Calculated properties

surface reaction N₂(ad) → 2 N(ad) on Mo(110) with coadsorbed NH (12.5 nm⁻²), cell cross-section 1.12 nm^2; RPBE//rev-vdW-DF2 (remark: the layer rearranges into a higher form than its reference, and a lower one may exist); forward activation barrier from the adsorbed reactant 1.62 eV; reverse activation barrier from the separately adsorbed products 2.75 eV; E_TS relative to the gas-phase reactant 1.63 eV; TS energy shift, covered minus clean surface, gas-referenced 1.82 eV